## native oxide of molybdenum, modeled as amorphous MoO$_{3}$ with 4.1 OH per nm², reaction O-H* + Ru(tmm)(CO)3 → O-Ru(CO)3(tmm·H)* (Ru(tmm)(CO)3 = tricarbonyl(trimethylenemethane)ruthenium) at a full inhibitor layer of butanethiol (bound by BuSH + OH* → C4H9S* + H2O; 4.1 per nm²), less one molecule per cell,, slab cell with a surface area of 1.46 nm²
rev-vdW-DF2//r²SCAN+rVV10 results
remark: not checked against measurements; one patch of a glass that a learned potential made
reaction energy from the separated reactants to the adsorbed products: -0.25 eV

## monoclinic HfO$_{2}$(001) (aminated, bridging NH$_{2}$: 3.8 nm⁻², bridging OH: 3.8 nm⁻²), reaction [C4H9S]* + HfCl4 → Cl* + [C4H9S]HfCl3 at a full inhibitor layer of butanethiol (bound by BuSH + NH2* → C4H9S* + NH3; 3.8 per nm²), slab cell with a surface area of 1.06 nm²
ωB97M-V//r²SCAN+rVV10 results
remark: not checked against measurements; the slab has a lower form
overall reaction energy, separated reactants to separated products: 0.90 eV